{"formula": "LaY2In3Te6", "sg": "C2/m", "case": "Bi substituting for Te (site 2 of 2), 1 in 18", "xc": "HSE06", "calculated widest gap near the Fermi level [eV]": 0.293, "calculated gap between filled and empty levels [eV]": 0.000}
{"formula": "MgZn6Se7", "sg": "R3m", "case": "neutral point defect Va_Se (site 7 of 7), 42-atom cell", "xc": "HSE06", "calculated widest gap near the Fermi level [eV]": 2.425, "calculated gap between filled and empty levels [eV]": 2.425}